Computed values

crystal, functional, remark, "ETS − EIS, with the adsorbed reactant as initial state [eV]"
reaction RhO(Cp)* → Rh(Cp)* + O* on Rh(211), rev-vdW-DF2, "this method missed its lab check; a bond is so stretched that an adsorbate may be little more than its pieces; the barrier may be far too high, as the path may not begin at the reactant's lowest pose", 0.56